Computed values

compound	symmetry	case	functional	remark	result
lone Ni atom adsorbed on Ir(111) with both in-plane lattice constants expanded by 3%	-	-	RPBE	not checked against measurements	ΔE_hop, easy direction 0.322 eV
amorphous GaZnO_x (Ga/Zn = 1/2)	-	Zn atom (bonded to 4 O; 3.77 Å from the defect) at an O vacancy holding two H (charge 0; as two H on metals; the missing O was bonded to 4 Zn; nearest metals Zn at 1.6 Å, Zn at 1.8 Å, Zn at 2.3 Å, Zn at 2.6 Å and Zn at 3.4 Å)	LAK on r2SCAN geometries	such values missed their lab check; a learned potential made the glass	⁶⁷Zn C_Q -25.2 MHz
zinc interstitial in amorphous Y2O3	-	average of the lowest-energy sites of the cells	DD-PBE0 on r2SCAN geometries	not checked against measurements; a learned potential made the glass	transition level (2+/0) above E_v 4.09 eV
AcOH-assisted H₂O cleavage of the Si-N bond of Si(NHSiH3)2F-NHSiH3 in water (Si₃N₄ cluster model)	-	3 additional explicit water molecules, 1 M etchant, associative mechanism	ωB97M-V/C-PCM//B3LYP-D4	this method missed its lab check; in ωB97M-V/SMD it lies below a neighboring minimum, so is no barrier from that side	Gibbs free energy change at 25 °C from the isolated reactants to the third transition state (transfer of hydrogen) 29.0 kJ/mol
a-InGaZnO4 (6.9 OH/nm²)	-	band of the bend of OH bonded to Ga and Mo (one mode per cell) at the reacting site before the step O-MoO2Cl* + H2O → O-MoO2(OH)* + HCl (earlier: MoO2Cl2 binds at O-H and loses Cl as HCl), lateral cell size 1.2 nm²	rev-vdW-DF2	such values missed their lab check in r2SCAN+rVV10; one small patch, and a learned potential made the glass	harmonic normal-mode frequency 878 cm^-1
ferroelectric Pca2_1 Hf0.5Zr0.5O2(001) film sandwiched between Ti-terminated TiN(111) electrodes under short-circuit conditions	-	single-domain ordered alloy with 8 cation layers, abrupt contacts to rock-salt TiN strained to the film's lattice, zero of polarization at cubic fluorite, polarized away from the top contact, where 1/2 O is added per outermost cation	PBEsol on r2SCAN+rVV10 geometries	the same calculation in HSE06 missed its lab check; the film became distorted at an interface	electron barrier Φ_e at the interface with negative bound polarization charge 0.65 eV; Schottky barrier for electrons Φ_Bn (P toward the contact) 0.32 eV
reactant complex of the gas-phase abstraction Cu(hfac)(vtms) + H → Cu(Si(CH2)(CH3)2(CHCH2))(hfac) + H2	-	doublet; hfac: hexafluoroacetylacetonate, vtms: vinyltrimethylsilane, SiC5H12	ωB97M-V//ωB97X-D3(BJ)	not checked against measurements	H − H(separated reactants) at 298 K -54.3 kJ/mol
4H-SiC	P63mc	vanadium (V, which isn't a vacancy) on Si's site next to interstitial H, 4H polytype, charge -2, spin 1, on the quasi-cubic site of Si, about Cs symmetry, nucleus: Si with 4 C at 1.84 to 1.96 Å and 1 H at 1.86 Å, 2.97 Å from the atom with the most spin	HSE06 hybrid DFT	the isotropic part lacks core polarization	eigenvalue of A(²⁹Si) closest to zero -13.1 MHz; ²⁹Si principal hyperfine coupling constant (intermediate in magnitude) -13.4 MHz; ²⁹Si principal hyperfine coupling constant of largest magnitude -15.3 MHz
HF2⁻ attack on a Si(OH)3-OSi(OH)F2 cluster representing SiO2 with Si–O bond rupture in aqueous medium	-	3 additional explicit water molecules, 1 M etchant, associative mechanism	r2SCAN-D4/SMD//B3LYP-D4	this method missed its lab check	G(reactant complex) − G(separated reactants) at 25 °C -22.2 kJ/mol
the reaction Ni(NO)* → Ni* + NO* on Al-terminated NiAl(100)	-	-	RPBE//rev-vdW-DF2	-	E_a from the adsorbed reactant 1.05 eV
TiSi2	Cmcm	B trapped at a vacancy of Ti, B next to 3 Si and 3 Ti, host Si displaced off the lattice sites	r2SCAN meta-GGA	-	lowest of the three local vibrational mode energies of B (host atoms fixed) 46 meV; second-lowest of the three local vibrational mode energies of B (host atoms fixed) 54 meV; energy of the highest of the three local vibrational modes of B in a frozen host lattice 86 meV
freestanding (-111)-oriented monoclinic HfO2 (P21/c) thin film with a thickness of 6 cation layers	-	2 La_Hf and 1 V_O in a bare 2×1 cell of 87 Å², dopants in the first subsurface cation layer	LDA on r2SCAN+rVV10 geometries	not checked against measurements	solution energy (hexagonal La2O3 consumed, monoclinic HfO2 formed) 0.804 eV per La; vacuum-level offset of the doped film minus that of the undoped film (dopant-side face relative to the opposite face) -0.16 eV
niobium diboride (NbB2)	#191	V_B–F complex, F coordinated by 1 B, vacancy formation energy included, F referenced to gas-phase F2 and removed B to elemental B	PBEsol on rescaled r2SCAN geometries	not checked against measurements; the real crystal is probably full of vacancies, unlike this ideal one	E_sol (no ZPE) 1.65 eV; solution energy E_sol with r²SCAN ZPE 1.70 eV
Pd_4 on the (101) surface of α-cristobalite SiO2 bearing 4.9 F atoms per nm²	-	best structure from the search, no reaction with the substrate	r2SCAN+rVV10	this method missed its lab check; this method wrongly makes the bulk metal magnetic	formation energy per atom with respect to bulk metal 2.29 eV
pristine amorphous Al2O3	-	etch step *AlCl + HCl(g) → *AlCl-Cl + H (on 1 Cl) (HCl splitting its H-Cl bond; once the site has reacted with 1 HCl), Al site with starting neighbours O 1.71 Å, O 1.79 Å, O 1.82 Å, Cl 2.11 Å, cell area 1.11 nm²	HSE06-D3(BJ)//r2SCAN+rVV10	not checked against measurements; one patch of a glass that a learned potential made; other bonds change too	E_product,min − E_reactants for the same dissociation, product bonding not necessarily as written -1.01 eV
bulk CuCl	F-43m	etch reaction CuCl(s) + HBr(g) → CuBr(g) + HCl(g)	rev-vdW-DF2//r2SCAN+rVV10	only r2SCAN+rVV10 has a lab check's verdict	ΔE_overall per atom removed 2.00 eV
the reaction BH2OC(CH3)(CHC(CH3)(O))* → acac* + BH2* on Mo(110)	-	acac: acetylacetonate	optB88-vdW//rev-vdW-DF2	the same calculation in rev-vdW-DF2 missed its lab check; a lower, chelated state may have been missed	E_a from the adsorbed reactant 0.49 eV
Al(111) (clean)	-	band of the rock of CH3 bonded to C (4 modes per cell) at the reacting site after the step Ru(dmbd)(CO)3 → Ru(dmbd)(CO)2* + CO* (dmbd = 2,3-dimethylbutadiene), lateral cell size 1.1 nm²	r2SCAN+rVV10	not checked against measurements; the product may have lower forms	infrared intensity I_⊥ (per cell, field perpendicular to the surface plane) 7.4 km/mol
In_Hf near the a-HfO2/a-InGaZn4O7 interface	-	layer: amorphous HfO2, distance from interface 2: 1.1 Å, bonded atoms: 6 O	HISS	one site in one model; a metastable level in HSE06; involves a charge at which the stack's own anions bond to each other; the same calculation in HSE06 missed its lab check	ε(+1/0) − E_VBM, a-InGaZn4O7 2.14 eV
Hf(NMe2)4 adsorbed on AlN(10-10), with one F on each top Al and one H on each top N	-	coverage 1.08 per nm², intact	r2SCAN+rVV10	-	d_min(Hf_ads-F_surf) 2.29 Å; d_min(N_ads-Al_surf) 2.16 Å; shortest H-bond distance r(H···N), surface-donated 2.10 Å; maximum change in Hf–N bond length upon adsorption 0.239 Å; maximum change in C–N bond length upon adsorption 0.036 Å; maximum change in C–H bond length upon adsorption -0.010 Å
substitutional yttrium on an tantalum site in a-Cu50Ta50	-	mean of the per-site values	r2SCAN meta-GGA	a learned potential made the glass	QTAIM charge of Y 1.36 e; volume of the Bader basin of Y 14.1 Å3; magnetic moment on Y 0 Bohr magnetons; separation of the yttrium atom from its closest neighbor 2.63 Å
pristine Ta-terminated θ-TaN (0001) surface	-	ordered monolayer of the carboxylic acid C13H26O2 (R-COOH → RCOO* + ½ H2, R = dodecyl), 1-molecule cell, 4.48 molecules/nm²	rev-vdW-DF2	this kind of calculation missed its lab check; a carboxylate has bent over, and binds through its carbon too	SAM thickness (uncoated surface's top atom to molecules' top atom, H atoms excluded) 13.8 Å
amorphous HfO2 with 6.7 OH per nm²	-	band of the symmetric Si-C stretch of CH3 bonded to Si (one mode per cell) at the reacting site after the step O-H* + SiMe3(NMe2) → O-SiMe3* + HNMe2, 1.2 nm² cell	rev-vdW-DF2	such values missed their lab check in r2SCAN+rVV10; one small patch, and a learned potential made the glass; the product may have lower forms	harmonic normal-mode frequency 604 cm^-1
amorphous InZnO_x (In/Zn = 2/1)	-	O atom (neighbours In at 2.14 Å (which has 5 O), In at 2.19 Å (5 O), In at 2.31 Å (4 O), In at 2.54 Å (6 O); 2.1 Å from the defect) at an O vacancy (charge 0; the missing O was bonded to 3 In; nearest metals In at 1.9 Å, In at 2.0 Å, In at 2.5 Å, Zn at 3.0 Å and Zn at 3.1 Å)	LAK on r2SCAN geometries	such values missed their lab check; a learned potential made the glass	¹⁷O C_Q 2.91 MHz; electric-field-gradient (EFG) asymmetry η 0.37
H3O⁺-assisted cleavage of the Ge–Si bond by HF in water for the GeH(SiH3)2-SiH3 cluster model of SiGe	-	3 more H2O in the explicit shell, preassociated etchant at 1 mol/L, dissociative (bond breaks first)	r2SCAN-D4/SMD//B3LYP-D4	this method missed its lab check; ωB97M-V's barriers for Ge and SiGe are far above those from measured etch rates	Gibbs free energy barrier at 25 °C (largest rise from the reactants or any preceding minimum) 180.4 kJ/mol; decadic logarithm of the Eyring–Polanyi rate per bond in s⁻¹ at 25 °C with the pre-formed etchant complex at 1 mol dm⁻³ -18.8
amorphous InZnO_x (In/Zn = 1/2)	-	In atom (bonded to 6 O; 3.36 Å from the defect) at interstitial H (charge +1; as a hydroxyl; nearest metals Zn at 2.5 Å, In at 2.6 Å, Zn at 2.6 Å, Zn at 2.6 Å and In at 3.0 Å)	HSE06 on r2SCAN geometries	such values missed their lab check, which had only other elements; a learned potential made the glass; includes a lasting rearrangement of the glass; the sign means little, as η is near 1	C_Q (e²qQ/h) of ¹¹⁵In -120 MHz
F-43m phase of ZnSe with As-for-Se substitution at 6.25% of the Se positions (doping level 1.4×10²¹ cm⁻³)	-	periodically repeated neutral dopants, lattice constants fixed at the undoped r2SCAN values, no SOC	TASK on r2SCAN geometries	not checked against measurements	no. of itinerant holes per dopant atom 1
the gas-phase ligand exchange SiH(CH3)2(N(CH3)2) + AlH3 → SiH2(CH3)(N(CH3)2) + AlH2(CH3)	-	-	CCSD(T)//ωB97X-D3(BJ)	not checked against measurements	enthalpy change from reactants to products at 298 K 3.3 kJ/mol
cassiterite (tin dioxide)	-	aluminum on the tin site next to aluminum on the tin site, charge 0, spin 1, about C1 symmetry, nucleus: Al with 6 O at 1.87 to 2.17 Å, part of the defect, 2.17 Å from the atom with the most spin	HSE06 hybrid DFT	the isotropic part lacks core polarization	isotropic ²⁷Al HFCC -5.51 MHz; b(²⁷Al) = (A_∥ − A_iso)/2 0.51 MHz
bare GaAs(110)	-	etch step HCl(g) → Cl (on 1 Ga) + H (on 1 As) (HCl splitting its H-Cl bond, starting over Ga and As), 1.35 nm² cell	r2SCAN+rVV10	for a side route, as the step probably has no barrier	Δμ_z per cell (TS − initial surface, z pointing out of the surface) -0.12 e Å
gaseous SiMe2(vinyl)	-	name: dimethyl(vinyl)silicon	binary-encounter-Bethe (BEB) theory on G0W0 levels//ωB97X-D3(BJ)	not checked against measurements	electron-impact total ionization cross section (TICS) at 50 eV 15.2 Å²; electron-impact total ionization cross section (TICS) at 70 eV 15.6 Å²; electron-impact total ionization cross section (TICS) at 100 eV 14.9 Å²; electron-impact total ionization cross section (TICS) at 200 eV 11.4 Å²; electron-impact total ionization cross section (TICS) at 500 eV 6.49 Å²; electron-impact total ionization cross section (TICS) at 1000 eV 3.89 Å²
polar Pca2₁ phase of HfO2 with 6.25 cat.% Al and 3.12 cat.% W	-	at zero stress, one Hf29Al2WO64 SQS realization, spatially uniform switching, roles of polar and spacer layers exchanged	r2SCAN meta-GGA	the same calculation in r2SCAN+rVV10 missed its lab check; real films switch at far lower fields	theoretical intrinsic coercivity from the steepest slope of the polarization-reversal path, forward 12.3 MV/cm; homogeneous-switching coercive field from the path's steepest slope, backward 16.1 MV/cm